| Crystal | Space group | Theory | Remark | Formation enthalpy [eV atom⁻¹] |
|---|---|---|---|---|
| tetragonal Cr-Ir compound Cr₃Ir₄ | I4/mmm | PET-OMat-S (machine-learned potential) | - | -0.09 |
| trigonal Mo-Ru-Ni compound Mo₄Ru₃Ni₃ | P3m1 | MACE-MPA-0 (machine-learned potential) | - | 0.19 |
| monoclinic Ag₂ZnSiS₂Se₂ | C2 | PBEsol | - | -0.40 |
| triclinic C₈H₇BrO₂ | P1̄ | r²SCAN+D3(BJ)-ATM | - | -0.30 |
| tetragonal TiSiP | P4/nmm | LDA | - | -0.80 |
| RbNaBa2P2 | P-4m2 | AM05 | - | -0.64 |
| orthorhombic Mn-Ni compound MnNi₇ | Cmmm | PET-OMat-S (machine-learned potential) | - | -0.05 |
| Fe6Al2N | P4/mmm | PBEsol | - | -0.30 |
| RbGeCl3 | R-3 | r2SCAN | - | -1.45 |
| monoclinic ordered Mg₀.₂₅Zn₀.₇₅S₀.₇₅Se₀.₂₅ | Cm | PET-OMAD-S+D3(BJ) (machine-learned potential) | - | -0.94 |
| tetragonal ordered Sr₂.₅Ca₀.₅Al₂ | P4/mmm | PET-OMat-S (machine-learned potential) | - | -0.07 |
| orthorhombic ordered Ga₀.₈Al₀.₂As₀.₄Sb₀.₆ | Imm2 | r²SCAN-L | doubtful: it includes the strain energy of another functional's geometry | -0.30 |